DFT-PBEsol gives perovskite CaTiO3 with 1 Ti replaced by Al and 1 O by F in a supercell of 8 formula units (lowest arrangement found, stress-free, space group P1, pseudocubic axes a ≤ b ≤ c) (remark: not checked against measurements; the cell is polar, so this may be a frozen ferroelectric's response; includes local shifts around the defects) an ionic polarization from formal charges of 7.0 μC/cm².
HSE06 on r2SCAN geometries gives a Zn atom (bonded to 4 O; 3.86 Å from the defect) at an O vacancy (charge 0; the missing O was bonded to 2 In and 1 Zn; nearest metals Zn at 1.6 Å, In at 1.9 Å, In at 2.3 Å, Zn at 2.7 Å and Zn at 3.1 Å) in amorphous In-Zn mixed oxide with a molar In-to-Zn ratio of 1:3 (remark: such values missed their lab check; a learned potential made the glass; it may ionize in a larger cell) a quadrupole coupling C_Q of ⁶⁷Zn of -21.4 MHz.
r2SCAN+rVV10 gives initially bare RuAl(110), after adsorbing 16.0 Br per nm² (1.00 nm² cell) (remark: a rebuilt layer, which a real surface needn't reach; r2SCAN+rVV10's magnetism here may be an artefact) a mean Bader charge before the modification (lifted surface Al bonded to 4 Br of the added atoms) of 1.72 e and a mean Bader charge after the modification (lifted surface Al bonded to 4 Br of the added atoms) of 2.36 e.
CCSD(T)//PBE0-D3(BJ) gives the gas-phase reaction WCl(OH)5 → WCl(OH)4 + OH (remark: not checked against measurements) a bond dissociation enthalpy at 298 K of 310.7 kJ/mol.
DFT-PBEsol gives rutile TiO2 with 1 Ti replaced by Sn in a supercell of 8 formula units ((110) film at 0% biaxial strain, space group C2/m, the ideal rutile cell's axes a ≤ b, single domain at 0 K and fixed strain) (remark: the same calculation in r2SCAN+rVV10 missed its lab check; undoped rutile TiO2 comes out much too soft) a mean static permittivity of 286, a static permittivity normal to the film of 270, a static permittivity along a of 285, a static permittivity along b of 285 and a static permittivity along c of 288.
transition-state theory on optB88-vdW//r2SCAN+rVV10 predicts that TiBr4 adsorbed on a-SiO2 slab with 4.1 surface OH per nm² (1.45 nm² cell) (remark: not checked against measurements; one patch of a glass that a learned potential made; the reference surface relaxed to a lower form; the slab has a lower form) has a Arrhenius activation energy of molecular desorption (250 °C) of 0.66 eV, a log10 of the rate constant of molecular desorption in s⁻¹ (150 °C) of 9.5, a log10 of the rate constant of molecular desorption in s⁻¹ (250 °C) of 11.0, a log10 of the rate constant of molecular desorption in s⁻¹ (350 °C) of 12.0 and a log10 of the rate constant of molecular desorption in s⁻¹ (450 °C) of 12.7.
scalar-relativistic LDA predicts that an isolated pair of neutral H and K atoms (lowest electronic state found, relative to the separate atoms) (remark: not checked against measurements) has an interaction energy (0.6 Å apart) of 42.05 eV, an interaction energy (0.7 Å apart) of 26.16 eV, an interaction energy (0.8 Å apart) of 17.10 eV, an interaction energy (0.9 Å apart) of 11.54 eV, an interaction energy (1 Å apart) of 7.736 eV and an interaction energy (1.1 Å apart) of 5.095 eV.
B3LYP-D4/C-PCM gives the second transition state in the aqueous cleavage of the Si-N bond of Si(OH)F2-NHSiH3 (a cluster model of silicon nitride) by F⁻ (3 further explicit waters, etchant at 1 mol/L, associative path; at this point: 2 H transfers) a Si-N distance (bond to the leaving group) of 1.811 Å and a magnitude of the imaginary frequency of 1011 cm-1.